amorphous form of InGaZnO4, Ga atom (bonded to 4 O; 3.71 Å from the defect) at an O vacancy holding one H (charge +1; as H on metal; the missing O was bonded to 2 In and 1 Ga; nearest metals Ga at 1.8 Å, In at 2.2 Å, In at 3.0 Å, Ga at 3.7 Å and Ga at 3.7 Å) by DFT-r2SCAN (remark: not checked against measurements; a learned potential made the glass; without the cell's charged background, about 0.2 eV higher per unit of positive charge; with the core hole its sign may differ) -> Ga 1s BE shift (initial state only) vs. mean Ga BE of the defect-free film 0.15 eV, Ga 1s binding energy shift without final-state effects, relative to the same atom in the absence of the defect 0.07 eV